First-principles data

compound & functional & remark & rate constant k$_{hop}$(25 °C) per path, easiest direction [s⁻¹] & rate constant k$_{hop}$(100 °C) per path, easiest direction [s⁻¹] & rate constant k$_{hop}$(250 °C) per path, easiest direction [s⁻¹] & rate constant k$_{hop}$(400 °C) per path, easiest direction [s⁻¹] \\
\hline
isolated Cu adatom on Cu(100) biaxially compressed by 3% & transition-state theory on RPBE with r2SCAN+rVV10's prefactor & not checked against measurements & 110000 & 3.5e+06 & 1.8e+08 & 1.6e+09 \\